First-principles data

According to DFT-r2SCAN, Al on Ga's site with added F near the interface of amorphous SiO2 on amorphous InGaZnO4 (model 2) (2.3 Å into the amorphous InGaZnO4 from interface 1) (remark: one site in one model; includes a wider rearrangement of the stack; its depth differs with its charge; not checked against measurements) has a binding energy versus interstitial F 7.0 Å into amorphous InGaZnO4, positive if bound, p-type limit with E_F at the a-InGaZnO4 VBM of 0.11 eV.